DFT results

DFT-r2SCAN predicts that SrLi2Ag (Cmcm) (remark: doubtful) has an electronic density of states near the Fermi level (within about 0.2 eV) of 0.445 states/eV per atom.

DFT-PBEsol predicts that TiCoSi (P-62m) ((10-10)-plane biaxial strain: -4.5%, cell clamped out of plane) has an electronic density of states near the Fermi level (within about 0.2 eV) of 0.728 states/eV per atom, a strain energy per atom of 90.05 meV per atom and an average of the two in-plane principal stresses (tension taken as positive) of -26.93 GPa.

DFT-HSE06 predicts that HgSnS (Cmcm) (pressurized to 0.5 GPa) has an electronic density of states near the Fermi level (within about 0.2 eV) of 0.077 states/eV per atom.

WC gives SrNiPdSi (P-3m1) an electronic density of states near the Fermi level (within about 0.2 eV) of 0.560 states/eV per atom.

PBEsol+SOC predicts that ZrAg5 (P4/mmm) has an electronic density of states near the Fermi level (within about 0.2 eV) of 0.486 states/eV per atom.

DFT-PBEsol gives Nb3CrC3 (R3m) ((0001)-plane biaxial strain: +1.5%) an electronic density of states near the Fermi level (within about 0.2 eV) of 0.371 states/eV per atom, a strain energy per atom of 8.939 meV per atom and an average of the two in-plane principal stresses (tension taken as positive) of 8.208 GPa.

DFT-PBEsol gives CoZn (Pmmn) an electronic density of states near the Fermi level (within about 0.2 eV) of 0.655 states/eV per atom, an avg. Fermi velocity vF of 3.331 10⁵ m/s, a near-EF spin polarization of -34.79 % and a maximum atom-resolved spin moment of 1.312 μ_B.

DFT-PBEsol gives CoPt7 (Fm-3m) (remark: doubtful) an electronic density of states near the Fermi level (within about 0.2 eV) of 1.450 states/eV per atom.

PBEsol+D3 predicts that BaAgIn6 (P4/mmm) has an electronic density of states near the Fermi level (within about 0.2 eV) of 0.291 states/eV per atom.

AM05 gives Al2LaSi2 (P4/mmm) (remark: doubtful) an electronic density of states near the Fermi level (within about 0.2 eV) of 0.465 states/eV per atom.

TASK gives Ta2W3Mo2 (R-3m) ((0001)-plane biaxial strain: +2%) an electronic density of states near the Fermi level (within about 0.2 eV) of 0.371 states/eV per atom.

DFT-r2SCAN predicts that NbAl6 (C2/m) has an electronic density of states near the Fermi level (within about 0.2 eV) of 0.457 states/eV per atom, an isotropic shear modulus μ (Hill approximation) of 41.16 GPa, an E_VRH of 109.2 GPa, a Hill-averaged Poisson ratio of 0.326, a speed of sound (longitudinal, polycrystalline) of 6.567 km/s and a polycrystalline shear wave velocity of 3.336 km/s.